DFT results

## ordered Hf0.25Ti0.75O2 (Immm)
DFT-PBEsol results
remark: doubtful: the cell and its end members may not have kept one structure
energy of mixing from TiO2 and HfO2 in the P42/mnm structure: 17.01 meV/atom